TaOs2Al (Fm-3m); MACE-MPA-0 (machine-learned potential); lowest optical phonon at the zone centre (negative if imaginary): 162.5 cm⁻¹
ThGa2 (P6/mmm), -1.5% biaxial strain in the (0001) plane; r²SCAN; lowest optical phonon at the zone centre (negative if imaginary): 26.78 cm⁻¹
monoclinic Ta2WHfSi4 (Pm, no. 6); PET-OMat-S (machine-learned potential); lowest optical phonon at the zone centre (negative if imaginary): 102.8 cm⁻¹
Al3PAs2 (I-4m2); LDA; lowest optical phonon at the zone centre (negative if imaginary): 89.59 cm⁻¹; mean electronic relative permittivity: 9.107; long-wavelength refractive index (mean over directions): 3.018
PtTe2, sheet; GGA-PBEsol; lowest optical phonon at the zone centre (negative if imaginary): 131.6 cm⁻¹
In3AsSb2 (Imm2), +0.75% uniaxial strain along [100]; GGA-PBEsol; lowest optical phonon at the zone centre (negative if imaginary): 33.67 cm⁻¹
K2Se3 (Cmc21), -3% biaxial strain in the (010) plane, other dimensions held; LDA; lowest optical phonon at the zone centre (negative if imaginary): 65.09 cm⁻¹
CSi7 (Amm2); PET-OMat-S (machine-learned potential); lowest optical phonon at the zone centre (negative if imaginary): 85.84 cm⁻¹
rhombohedral ordered Ga0.5Al0.5P (R3m, no. 160); PET-OMAD-S+D3(BJ) (machine-learned potential); lowest optical phonon at the zone centre (negative if imaginary): 81.50 cm⁻¹
YPtBi (F-43m), -0.8% uniaxial strain along [001]; PW91; lowest optical phonon at the zone centre (negative if imaginary): 108.8 cm⁻¹
WMo7 (P2/m); EAM (force field); lowest optical phonon at the zone centre (negative if imaginary): 103.7 cm⁻¹
rhombohedral WSnAg2S6 (R3, no. 146); MACE-MPA-0 (machine-learned potential); lowest optical phonon at the zone centre (negative if imaginary): 29.27 cm⁻¹